LDA on r2SCAN+rVV10 geometries run on unsupported 8-cation-layer Hf0.5Zr0.5O2 (101) slab cleaved from the tetragonal P42/nmc phase, indexed on a 3.6 × 3.6 × 5.2 Å cell, Hf and Zr in alternate planes, with 4 H2O taken up on each face per 45 Å² cell (remark: the same calculation in r2SCAN+rVV10 missed its lab check) finished: surface energy (mean of both faces, relative to the crystal and free H2O at 0 K) = -0.66 J/m², energy change from the bare film (per H2O taken up, negative if favorable) = -1.479 eV
PBEsol on r2SCAN+rVV10 geometries run on unsupported 5-cation-layer HfO2 (101) slab cleaved from the tetragonal P42/nmc phase, indexed on a 3.6 × 3.6 × 5.2 Å cell, with 2 × (O replaced by NH) on each face per 45 Å² cell (remark: not checked against measurements; it may have no barrier to the lower form; only metastable) finished: surface energy (mean of both faces, relative to the crystal and free NH3 and H2O at 0 K) = 1.88 J/m², energy relative to the bulk monoclinic (P21/c) phase and free NH3 and H2O at 0 K = 660.3 meV per cation, energy change from the bare film (per O replaced by NH, taking up NH3 and giving off H2O, negative if favorable) = 0.895 eV
r2SCAN on r2SCAN+rVV10 geometries run on freestanding ZrO2 membrane with (110) faces and 8 cation layers, derived from the polar oIII polymorph (Pca2_1), polar axis c, 1×2 cell, bare (remark: not checked against measurements) finished: surface energy (mean of both faces) = 1.65 J/m², energy relative to the bulk monoclinic (P21/c) phase = 529.4 meV per cation, energy of the crystal that it was cut from relative to the bulk monoclinic (P21/c) phase = 50.0 meV per cation, magnitude of the difference between its faces' vacuum levels = 0.00 eV